Computed values

formula	case	theory	remark	passivation reaction energy (negative if exothermic) exchanging atoms with hcp Mg and hcp Hf (Fermi level at mid-gap of amorphous In2O3) [eV]
O vacancy with Mg in place of Hf beside it near the interface of amorphous HfO2 on amorphous In2O3	distance from interface 1 into the amorphous In2O3: 0.6 Å	HSE06 hybrid DFT	one site in one model; a lower state of another sort isn't counted; a lower structure may be missing; a hybrid's energy for a metal is a doubtful reference; not checked against measurements	5.18